compound	space group	system	functional	result
trigonal InAl2P2As	P3m1, no. 156	+4.5% equibiaxial strain in (10-10)	PBEsol	ΔE vs. the undeformed cell 38.80 meV per atom; half-trace of the in-plane stress tensor (compression negative) 5.789 GPa
trigonal YAlN2	P3m1, no. 156	+3% uniaxial deformation along [1-100], cell otherwise fixed	PBEsol	ΔE vs. the undeformed cell 7.537 meV per atom; uniaxial tensile stress (negative in compression) 5.639 GPa
hexagonal RbIn2TlSe4	P-6m2, no. 187	+1% equibiaxial strain in (10-10)	r2SCAN	ΔE vs. the undeformed cell 1.235 meV per atom; half-trace of the in-plane stress tensor (compression negative) 0.701 GPa
hexagonal SiC (silicon carbide)	P-6m2, no. 187	+1% uniaxial deformation along [11-20], cell otherwise fixed	r²SCAN+rVV10	ΔE vs. the undeformed cell 2.329 meV per atom; uniaxial tensile stress (negative in compression) 5.327 GPa
monoclinic Sr2AuBiO6	C2/m, no. 12	-0.8% equibiaxial strain in (010)	PBEsol	ΔE vs. the undeformed cell 0.870 meV per atom; half-trace of the in-plane stress tensor (compression negative) -1.165 GPa
monoclinic In3GaAs3Sb	Pm, no. 6	-1.5% axial strain in the [001] direction	SOGGA11	ΔE vs. the undeformed cell 1.053 meV per atom; uniaxial tensile stress (negative in compression) -0.731 GPa
TiAg3	P63/mmc	-2% biaxial strain in the (0001) plane	EAM (force field)	ΔE vs. the undeformed cell 9.669 meV per atom; half-trace of the in-plane stress tensor (compression negative) -4.757 GPa
tetragonal RbCaH2F	P4/mmm, no. 123	-0.8% axial strain in the [100] direction	N12	ΔE vs. the undeformed cell 0.326 meV per atom; uniaxial tensile stress (negative in compression) -0.424 GPa
rhombohedral KNaBa2Br6	R3, no. 146	(0001) biaxial strain, ε∥ = +1.5%, ε⊥ = 0	optPBE-vdW	ΔE vs. the undeformed cell 1.922 meV per atom; half-trace of the in-plane stress tensor (compression negative) 0.539 GPa
tetragonal AlBN2	P-4m2, no. 115	+2% equibiaxial strain in (001)	LDA	ΔE vs. the undeformed cell 9.823 meV per atom; half-trace of the in-plane stress tensor (compression negative) 9.846 GPa
sinoite (disilicon dinitride oxide)	-	applied [001]–[100] shear of +1.12%	r2SCAN	ΔE vs. the undeformed cell 0.296 meV per atom; shear component of the stress tensor 0.715 GPa
HfZr2TiO8	Pm	+1% biaxial strain in the (001) plane	PBEsol	ΔE vs. the undeformed cell 1.184 meV per atom; half-trace of the in-plane stress tensor (compression negative) 0.965 GPa
zincblende mercury sulfide	-	+1% axial strain in the [001] direction	SCAN	ΔE vs. the undeformed cell 0.112 meV per atom; uniaxial tensile stress (negative in compression) 0.212 GPa
hexagonal Mg3ZnO4	P-6m2, no. 187	+3% uniaxial deformation along [11-20], cell otherwise fixed	PBEsol	ΔE vs. the undeformed cell 5.281 meV per atom; uniaxial tensile stress (negative in compression) 5.275 GPa
BaNiSn3	I4mm	+2% biaxial strain in the (001) plane	PET-OMAD-S (machine-learned potential)	ΔE vs. the undeformed cell 6.075 meV per atom; half-trace of the in-plane stress tensor (compression negative) 1.863 GPa
tetragonal AlPS4 (aluminum thiophosphate)	I-4, no. 82	-2% equibiaxial strain in (001)	PET-OMAD-S (machine-learned potential)	ΔE vs. the undeformed cell 1.111 meV per atom; half-trace of the in-plane stress tensor (compression negative) -0.396 GPa